Calculated properties

Task: estimate the r2SCAN result for a Ga atom (bonded to 4 O; 3.58 Å from the defect) at interstitial H (charge -1; as H on metal; nearest metals Zn at 1.7 Å, In at 1.9 Å, Zn at 2.9 Å, In at 2.9 Å and In at 3.4 Å) in amorphous InGaZnO4 of low density (5.53 g/cm³) (remark: not checked against measurements; a learned potential made the glass; usually not the lowest form at this charge; without the cell's charged background, about 0.2 eV higher per unit of positive charge; with the core hole its sign may differ).
Answer: initial-state chemical shift of the Ga 1s binding energy from its mean in the defect-free film 0.23 eV and initial-state Ga 1s core-level binding energy shift relative to the same atom in the defect-free structure 0.02 eV